When ordered In0.5Ga0.25Al0.25As (space group Pm) ((100)-plane biaxial strain: -3%) is calculated with PBE, the d_max from Al to its first coordination shell is 2.486 Å and the ε_⊥ (normal to the (100) plane) is 1.484 %.